Relaxed structures from a DFT study of interstitial O at the As core of the 90° Shockley partial in BAs (F-43m)

They can include metastable forms and reference structures, such as a clean host or a free molecule. Learned potentials proposed many of the starting structures, and made any amorphous part.

The defect in the dipole's cell (As288B288O, charge -1, net moment 1 μB), relaxed in r2SCAN:
577
Lattice="16.5858 -16.6472 0.0114 18.557 16.6472 -0.0169 0 0 13.5337" pbc="T T T"
As 17.346 -14.206 0.027
B 19.254 -13.495 0.025
As 13.311 -11.439 0.021
As 19.163 -11.423 0.018
B 15.257 -10.734 0.022
B 21.077 -10.701 0.012
As 9.29 -8.681 0.015
As 15.214 -8.654 0.016
As 21.046 -8.648 0.01
B 17.169 -7.964 0.015
As 17.181 -5.889 0.015
As 22.989 -5.912 0.004
B 7.258 -5.175 0.009
B 13.263 -5.176 0.01
B 19.143 -5.203 0.012
B 24.934 -5.25 0.016
As 24.964 -3.197 0.022
As 7.19 -3.082 0.003
As 13.335 -3.089 0.012
As 19.219 -3.131 0.013
B 21.19 -2.452 0.004
B 3.219 -2.432 0.025
B 15.346 -2.417 0.014
As 15.555 -0.343 0.03
B 17.535 0.346 0.018
B 1.004 0.352 0.038
As 17.754 2.42 0.026
As 30.076 2.378 0.041
As 6.495 2.488 0.006
As 12.054 2.556 0.026
B 25.872 3.017 -0.002
B 19.727 3.114 0.037
B 31.993 3.13 0.029
B 13.988 3.181 0.013
As 25.865 5.127 0.004
As 14.069 5.231 0.009
As 19.877 5.189 0.011
B 27.859 5.846 0.001
B 16.013 5.906 0.008
B 21.869 5.867 0.007
As 10.251 7.985 -0.008
As 16.049 7.967 0.006
As 21.904 7.955 0.005
B 12.191 8.642 0.009
B 23.876 8.647 0.007
B 17.991 8.66 0.004
As 12.183 10.68 0.021
As 17.976 10.731 0.001
As 23.86 10.745 0.002
B 14.106 11.378 -0.007
B 19.915 11.429 0.001
As 19.842 13.506 0.002
B 15.95 14.178 -0.007
B 26.911 -2.573 0.087
As 3 -0.341 0.068
B 6.744 0.392 0.078
As 27.226 -0.574 0.348
B 11.595 0.571 0.299
B 9.945 0.566 0.994
As 9.323 2.543 1.527
B 10.281 -5.127 1.649
As 10.3 -3.008 1.591
As 29.492 -0.548 1.556
B 7.366 5.972 1.643
As 14.444 -14.214 1.723
B 16.361 -13.5 1.722
As 16.253 -11.428 1.712
As 22.046 -11.395 1.694
B 12.271 -10.782 1.708
B 18.185 -10.729 1.709
As 12.244 -8.672 1.7
As 18.146 -8.657 1.705
As 23.934 -8.644 1.679
B 8.295 -7.968 1.707
B 14.218 -7.968 1.708
B 20.085 -7.959 1.702
B 25.875 -7.993 1.695
As 25.873 -5.963 1.704
As 14.231 -5.875 1.708
As 20.099 -5.895 1.702
As 8.292 -5.843 1.696
B 27.807 -5.318 1.739
B 16.213 -5.194 1.707
B 22.048 -5.213 1.698
As 4.246 -3.107 1.718
As 16.29 -3.115 1.711
As 22.116 -3.146 1.7
B 29.706 -2.575 1.692
B 24.07 -2.481 1.712
B 6.201 -2.368 1.73
B 12.38 -2.355 1.685
B 18.28 -2.429 1.705
As 18.474 -0.356 1.7
As 24.25 -0.399 1.688
B 20.48 0.336 1.68
B 33.248 0.344 1.69
B 14.679 0.365 1.73
As 14.88 2.442 1.71
As 20.736 2.404 1.693
As 3.651 2.453 1.709
B 28.9 2.981 1.702
B 16.837 3.127 1.713
B 22.788 3.066 1.676
B 5.524 3.196 1.689
B 11.171 3.31 1.686
As 28.844 5.117 1.694
As 16.955 5.199 1.701
As 22.863 5.157 1.69
As 11.2 5.314 1.693
B 24.868 5.825 1.707
B 13.137 5.941 1.698
B 18.92 5.892 1.701
As 24.881 7.947 1.698
As 13.156 7.978 1.702
As 18.962 7.967 1.697
B 15.087 8.661 1.697
B 20.923 8.658 1.695
As 15.072 10.716 1.696
As 20.911 10.742 1.694
B 16.994 11.419 1.693
B 22.865 11.451 1.695
As 16.923 13.487 1.688
B 18.835 14.197 1.692
As 18.63 16.289 1.701
As 27.806 -3.295 1.777
As 12.718 -0.283 1.77
B 3.973 0.374 1.771
As 26.752 2.314 1.753
As 6.038 -0.268 1.869
B 26.226 0.287 1.88
As 9.839 -0.238 3.028
B 8.349 3.281 3.249
B 9.401 -2.3 3.291
B 30.263 0.307 3.327
As 8.331 5.303 3.314
As 17.354 -14.205 3.409
B 19.258 -13.491 3.41
As 13.296 -11.45 3.398
As 19.163 -11.424 3.4
B 15.249 -10.743 3.399
B 21.08 -10.717 3.393
As 9.285 -8.687 3.396
As 15.211 -8.661 3.397
As 21.044 -8.661 3.391
B 11.255 -7.956 3.386
B 17.167 -7.968 3.396
B 22.973 -7.973 3.378
As 17.183 -5.892 3.395
As 22.976 -5.932 3.388
As 11.258 -5.837 3.369
B 24.915 -5.296 3.391
B 13.252 -5.161 3.399
B 19.144 -5.201 3.393
B 7.309 -5.115 3.397
As 24.936 -3.272 3.4
As 30.64 -3.201 3.407
As 13.304 -3.065 3.408
As 19.224 -3.129 3.393
As 7.297 -2.977 3.393
B 3.201 -2.437 3.402
B 15.333 -2.409 3.406
B 21.189 -2.442 3.391
As 21.368 -0.368 3.384
As 32.294 -0.38 3.351
As 2.979 -0.344 3.417
As 15.541 -0.335 3.441
B 23.335 0.294 3.383
B 1.006 0.354 3.395
B 11.779 0.397 3.443
B 17.549 0.35 3.411
As 17.786 2.423 3.394
As 23.721 2.355 3.409
As 29.985 2.381 3.379
As 12.014 2.484 3.373
As 6.472 2.558 3.395
B 13.96 3.146 3.394
B 19.783 3.113 3.387
B 31.946 3.116 3.381
As 25.85 5.12 3.424
As 14.056 5.213 3.39
As 19.892 5.191 3.386
B 27.849 5.833 3.393
B 16.005 5.895 3.39
B 21.881 5.871 3.383
B 10.249 5.976 3.376
As 10.25 8.001 3.387
As 16.043 7.959 3.388
As 21.916 7.965 3.383
B 12.193 8.646 3.398
B 17.987 8.656 3.388
B 23.893 8.666 3.387
As 12.186 10.678 3.414
As 17.972 10.727 3.385
As 23.888 10.779 3.383
B 14.101 11.391 3.394
B 19.909 11.424 3.384
As 19.832 13.5 3.382
B 15.942 14.183 3.378
B 26.847 -2.591 3.471
B 25.823 3.003 3.46
As 26.596 -0.587 3.699
B 6.926 0.562 3.696
B 8.568 0.558 4.404
As 9.186 2.524 4.928
As 10.288 -3.009 5.04
As 24.259 -0.531 5.019
B 7.374 5.959 5.03
As 14.416 -14.218 5.09
B 16.345 -13.508 5.094
As 16.245 -11.433 5.092
As 22.043 -11.387 5.092
B 12.292 -10.752 5.088
B 18.179 -10.735 5.091
As 12.258 -8.657 5.079
As 18.139 -8.664 5.088
As 23.938 -8.648 5.065
B 8.292 -7.973 5.09
B 14.226 -7.961 5.086
B 20.078 -7.969 5.083
B 25.873 -7.978 5.086
As 14.238 -5.874 5.084
As 20.089 -5.908 5.085
As 25.87 -5.947 5.095
As 8.291 -5.85 5.085
B 27.806 -5.294 5.116
B 16.218 -5.195 5.086
B 22.031 -5.233 5.08
B 10.274 -5.129 5.066
As 27.793 -3.263 5.143
As 22.088 -3.181 5.084
As 4.226 -3.126 5.085
As 16.299 -3.118 5.087
B 24.026 -2.549 5.083
B 29.66 -2.497 5.088
B 6.159 -2.372 5.083
B 18.285 -2.427 5.084
B 12.331 -2.349 5.12
As 18.479 -0.353 5.09
As 29.485 -0.405 5.064
B 20.455 0.342 5.074
B 33.234 0.343 5.058
B 3.852 0.369 5.122
B 14.561 0.371 5.144
As 26.993 2.34 5.141
As 14.869 2.441 5.089
As 20.722 2.412 5.084
As 3.648 2.459 5.09
B 16.84 3.122 5.079
B 22.749 3.093 5.083
B 28.968 3.082 5.094
B 5.528 3.215 5.092
B 11.121 3.182 5.06
As 11.172 5.242 5.063
As 16.956 5.197 5.08
As 22.85 5.174 5.082
As 28.889 5.168 5.081
B 24.852 5.85 5.095
B 13.116 5.908 5.081
B 18.923 5.886 5.078
As 13.144 7.958 5.087
As 18.963 7.962 5.077
As 24.875 7.957 5.083
B 15.082 8.645 5.079
B 20.923 8.651 5.077
As 15.07 10.701 5.078
As 20.907 10.734 5.074
B 16.992 11.419 5.076
B 22.858 11.438 5.074
As 16.924 13.492 5.073
B 18.84 14.199 5.074
As 18.641 16.291 5.066
As 5.801 -0.289 5.173
As 12.485 -0.259 5.241
B 27.53 0.302 5.264
As 8.675 -0.267 6.406
B 9.134 -2.33 6.665
B 23.38 0.295 6.721
B 30.41 0.301 6.738
B 8.347 3.26 6.662
As 8.323 5.287 6.717
As 17.344 -14.206 6.79
B 19.252 -13.496 6.79
As 13.303 -11.443 6.781
As 19.162 -11.425 6.783
B 15.251 -10.737 6.784
B 21.076 -10.703 6.778
As 9.287 -8.685 6.782
As 15.21 -8.656 6.78
As 21.043 -8.651 6.776
B 11.261 -7.966 6.768
B 17.166 -7.966 6.78
B 22.977 -7.964 6.76
As 11.271 -5.859 6.75
As 17.179 -5.891 6.78
As 22.983 -5.92 6.77
B 24.924 -5.263 6.789
B 7.258 -5.175 6.776
B 13.262 -5.177 6.775
B 19.14 -5.203 6.777
As 24.95 -3.218 6.794
As 30.637 -3.209 6.767
As 7.191 -3.082 6.77
As 13.335 -3.09 6.776
As 19.215 -3.131 6.778
B 3.218 -2.432 6.791
B 15.345 -2.418 6.775
B 21.181 -2.448 6.771
As 21.375 -0.375 6.752
As 32.354 -0.375 6.757
As 2.998 -0.341 6.833
As 15.554 -0.342 6.787
B 17.531 0.347 6.767
B 1 0.352 6.802
B 6.745 0.392 6.845
As 17.764 2.42 6.771
As 23.735 2.353 6.754
As 30.037 2.375 6.773
As 6.495 2.488 6.774
As 12.055 2.556 6.79
B 25.849 3.008 6.797
B 19.746 3.115 6.759
B 31.966 3.128 6.77
B 13.989 3.181 6.775
As 25.856 5.122 6.775
As 14.07 5.231 6.775
As 19.882 5.19 6.773
B 27.852 5.839 6.77
B 16.014 5.906 6.771
B 21.872 5.87 6.774
B 10.248 5.954 6.752
As 10.25 7.985 6.759
As 16.049 7.967 6.772
As 21.906 7.956 6.772
B 12.188 8.648 6.78
B 23.878 8.647 6.776
B 17.992 8.66 6.769
As 12.179 10.689 6.794
As 17.976 10.731 6.767
As 23.861 10.745 6.769
B 14.101 11.387 6.763
B 19.915 11.43 6.767
As 19.841 13.506 6.768
B 15.942 14.183 6.762
B 26.882 -2.582 6.853
As 27.082 -0.579 7.08
B 11.597 0.572 7.064
B 9.946 0.566 7.76
As 29.457 -0.519 8.346
As 9.324 2.543 8.294
As 23.934 -8.646 8.445
B 10.281 -5.127 8.416
As 10.301 -3.009 8.357
B 12.381 -2.355 8.45
B 20.407 0.318 8.441
As 20.665 2.395 8.45
B 28.937 2.977 8.449
B 22.705 3.078 8.416
B 7.366 5.971 8.41
As 14.433 -14.215 8.475
B 16.353 -13.501 8.48
As 16.25 -11.429 8.475
As 22.045 -11.396 8.46
B 12.276 -10.781 8.473
B 18.183 -10.731 8.474
As 12.246 -8.671 8.466
As 18.142 -8.661 8.471
B 8.297 -7.971 8.476
B 14.218 -7.969 8.473
B 20.082 -7.963 8.468
B 25.875 -7.996 8.463
As 25.873 -5.968 8.471
As 14.229 -5.876 8.473
As 20.092 -5.901 8.468
As 8.292 -5.844 8.463
B 27.8 -5.3 8.515
B 16.208 -5.198 8.473
B 22.041 -5.221 8.463
As 27.792 -3.266 8.548
As 22.099 -3.156 8.466
As 4.246 -3.107 8.484
As 16.28 -3.119 8.475
B 24.052 -2.485 8.481
B 29.695 -2.549 8.463
B 6.201 -2.368 8.496
B 18.263 -2.437 8.468
As 18.429 -0.361 8.463
As 24.183 -0.391 8.45
As 12.718 -0.284 8.535
B 33.247 0.345 8.454
B 3.972 0.374 8.537
B 14.681 0.364 8.493
As 26.854 2.323 8.497
As 14.883 2.441 8.469
As 3.649 2.453 8.475
B 16.841 3.126 8.466
B 5.523 3.195 8.456
B 11.173 3.31 8.452
As 28.854 5.118 8.459
As 16.955 5.198 8.464
As 22.854 5.162 8.468
As 11.201 5.314 8.459
B 24.876 5.816 8.484
B 13.138 5.941 8.464
B 18.918 5.89 8.463
As 24.881 7.941 8.468
As 13.156 7.978 8.469
As 18.962 7.966 8.462
B 15.088 8.662 8.463
B 20.923 8.659 8.461
As 15.071 10.717 8.461
As 20.91 10.742 8.461
B 16.994 11.421 8.459
B 22.865 11.451 8.462
As 16.923 13.488 8.453
B 18.834 14.198 8.457
As 18.628 16.29 8.464
As 6.038 -0.268 8.636
B 26.163 0.31 8.664
As 9.841 -0.238 9.795
B 8.35 3.28 10.016
B 22.972 -7.977 10.144
As 11.261 -5.832 10.136
B 9.402 -2.301 10.057
As 21.242 -0.446 10.14
As 32.309 -0.378 10.123
B 23.146 0.201 10.105
B 30.299 0.307 10.088
As 30.023 2.382 10.146
As 12.018 2.483 10.139
B 31.963 3.12 10.144
As 8.332 5.302 10.081
B 10.25 5.975 10.144
As 23.888 10.777 10.15
As 19.833 13.5 10.147
B 15.945 14.184 10.144
As 17.348 -14.205 10.172
B 19.253 -13.492 10.174
As 13.303 -11.447 10.164
As 19.161 -11.425 10.166
B 15.251 -10.742 10.165
B 21.078 -10.719 10.159
As 9.3 -8.678 10.165
As 15.21 -8.662 10.163
As 21.042 -8.663 10.158
B 17.164 -7.973 10.162
B 11.263 -7.947 10.154
As 17.173 -5.902 10.162
As 22.973 -5.938 10.153
B 24.914 -5.306 10.156
B 13.253 -5.159 10.166
B 19.128 -5.218 10.16
B 7.309 -5.116 10.164
As 24.926 -3.285 10.161
As 19.19 -3.157 10.159
As 30.642 -3.199 10.165
As 13.303 -3.064 10.176
As 7.297 -2.978 10.159
B 21.138 -2.493 10.155
B 3.201 -2.437 10.168
B 15.329 -2.41 10.174
As 2.979 -0.343 10.183
As 15.529 -0.336 10.213
B 17.529 0.346 10.184
B 1.005 0.354 10.16
B 11.782 0.396 10.21
As 23.264 2.23 10.176
As 17.76 2.421 10.162
As 6.472 2.558 10.162
B 13.965 3.144 10.159
B 19.742 3.113 10.16
As 25.899 5.133 10.197
As 14.057 5.211 10.155
As 19.879 5.192 10.155
B 16.006 5.892 10.156
B 21.868 5.875 10.152
B 27.877 5.854 10.161
As 10.252 7.999 10.154
As 16.044 7.957 10.153
As 21.911 7.967 10.151
B 12.193 8.647 10.164
B 17.987 8.654 10.154
B 23.891 8.663 10.154
As 12.187 10.681 10.178
As 17.972 10.726 10.15
B 14.103 11.393 10.158
B 19.909 11.425 10.15
B 26.821 -2.568 10.26
B 26.095 3.02 10.286
As 26.506 -0.556 10.541
B 6.926 0.562 10.462
O 24.977 2.23 10.572
B 8.569 0.558 11.17
As 24.2 -0.552 11.683
As 9.187 2.524 11.695
As 12.268 -8.647 11.847
As 23.939 -8.647 11.832
B 22.029 -5.243 11.846
B 10.275 -5.129 11.833
As 22.072 -3.196 11.846
As 10.288 -3.009 11.808
B 24.011 -2.568 11.835
B 29.671 -2.503 11.848
B 6.159 -2.372 11.849
As 29.512 -0.413 11.812
B 33.25 0.344 11.823
B 11.123 3.181 11.827
As 11.173 5.24 11.83
As 22.834 5.166 11.842
B 13.117 5.905 11.846
B 18.918 5.886 11.849
B 7.374 5.959 11.797
As 24.872 7.95 11.849
As 18.961 7.962 11.846
B 15.083 8.643 11.844
B 20.921 8.652 11.845
As 15.073 10.698 11.841
As 20.906 10.735 11.841
B 16.994 11.417 11.841
B 22.858 11.438 11.841
As 16.928 13.489 11.836
B 18.843 14.198 11.84
As 18.649 16.291 11.835
As 14.423 -14.219 11.862
B 16.348 -13.507 11.865
As 16.246 -11.433 11.861
As 22.043 -11.387 11.859
B 12.312 -10.737 11.858
B 18.18 -10.735 11.859
As 18.138 -8.665 11.856
B 8.294 -7.976 11.855
B 14.231 -7.956 11.854
B 20.077 -7.972 11.851
B 25.874 -7.978 11.853
As 8.29 -5.851 11.852
As 14.239 -5.872 11.852
As 20.084 -5.914 11.852
As 25.874 -5.947 11.86
B 27.809 -5.295 11.88
B 16.216 -5.196 11.854
As 27.8 -3.261 11.907
As 4.226 -3.126 11.852
As 16.292 -3.121 11.858
B 18.274 -2.436 11.856
B 12.331 -2.349 11.889
As 18.455 -0.363 11.87
As 5.801 -0.289 11.94
B 20.425 0.323 11.853
B 3.851 0.369 11.889
B 14.56 0.37 11.918
As 14.866 2.44 11.862
As 20.627 2.404 11.885
As 3.645 2.46 11.857
B 16.836 3.122 11.857
B 22.61 3.088 11.885
B 29.091 3.106 11.903
B 5.527 3.215 11.859
As 16.952 5.196 11.85
As 28.923 5.186 11.854
B 24.857 5.837 11.855
As 13.145 7.955 11.85
As 12.484 -0.259 12.012
B 27.569 0.314 12.045
As 27.192 2.38 11.967
As 8.675 -0.267 13.173
B 9.134 -2.33 13.432
B 8.346 3.26 13.428
B 11.263 -7.963 13.535
B 22.981 -7.96 13.528
As 11.272 -5.857 13.519
As 30.647 -3.22 13.526
As 21.415 -0.383 13.502
As 32.372 -0.378 13.521
B 23.467 0.299 13.468
B 30.431 0.299 13.49
As 23.754 2.362 13.476
As 8.323 5.287 13.484
B 10.248 5.953 13.519
